{"formula": "the gas-phase dissociation VOBr3 → VOBr2 + Br", "xc": "r²SCAN-D4//ωB97X-D3(BJ)", "remark": "not checked against measurements", "BDE(0 K) [eV]": 3.08}
{"formula": "bcc W(110) / 4 atomic planes of W2N (fcc metal with ordered N in half of its octahedral holes)(001) / bcc W(110) junction", "case": "listed from the bottom up, matched at 8:3:8 surface cells, strained by up to 3%, each crystal's close-packed rows turned from the last one's by 8° then 8°", "xc": "r²SCAN", "remark": "an idealized interface; a layer is distorted or partly rebuilt; a lower structure may exist", "net Bader charge per unit area of the lower W [e/nm²]": 2.2, "net sheet charge density of the W₂N (Bader partitioning) [e/nm²]": -3.8, "σ_Bader(W, top) [e/nm²]": 1.6}